First-principles data

Compound & System & Functional & Remark & Optical effective mass along c (undoped host with as many electrons in rigid bands) [m_e] & Optical effective mass perpendicular to c (undoped host with as many electrons in rigid bands) [m_e] \\
\hline
2H-stacked MoS2 (P63/mmc) in which rhenium substitutes for 2% of the molybdenum atoms (impurity density 3.7×10²⁰ cm⁻³) & bulk layered crystal, periodic array of neutral dopants, at the undoped r2SCAN+rVV10 lattice, no spin-orbit coupling & r2SCAN on r2SCAN+rVV10 geometries & the same calculation in HSE06 missed its lab check & 0.757 & 0.662 \\
anatase TiO2 (I41/amd) with Cl on 3.12% of the O sites (1.8×10²¹ cm⁻³) & periodic array of neutral dopants, at the undoped r2SCAN lattice, site symmetry m, no spin-orbit coupling & HSE06 on r2SCAN geometries & this method missed its lab check & 10.8 & 0.698 \\
Y-doped InGaZnO4 (R3m, 6.25% of Zn sites, 7.7×10²⁰ cm⁻³) & crystal with Ga and Zn in separate layers, periodic array of neutral dopants, at the undoped r2SCAN lattice, no spin-orbit coupling & LAK on r2SCAN geometries & the same calculation in HSE06 missed its lab check & 0.400 & 0.391 \\
Sn-doped α-Ga2O3 (R-3c) with 6.25% of the Ga sites substituted (2.6×10²¹ cm⁻³) & periodic array of neutral dopants, at the undoped r2SCAN lattice, no spin-orbit coupling & r2SCAN meta-GGA & the same calculation in HSE06 missed its lab check & 0.563 & 0.526 \\